Calculated properties

With rev-vdW-DF2, we obtain for the Rh(110) slab with a single Pd-for-Rh substitution at 4.0 Å depth a height of Pd relative to the top atomic plane of the clean surface of -3.93 Å, a Pd displacement from the ideal lattice site of 0.02 Å, a distance between Pd and the closest Rh atom of 2.68 Å, a net Bader charge of Pd of -0.08 e and a maximum host-atom displacement Δr_max of 0.04 Å.
With rev-vdW-DF2, we obtain for the NiAl(110) slab with one Pd atom substituted at the Ni site 4.2 Å below its Al/Ni-terminated surface a height of Pd relative to the top atomic plane of the clean surface of -4.13 Å, a Pd displacement from the ideal lattice site of 0.03 Å, a distance between Pd and the closest Al atom of 2.55 Å, a distance between Pd and the closest Ni atom of 2.86 Å, a net Bader charge of Pd of -2.08 e and a maximum host-atom displacement Δr_max of 0.10 Å.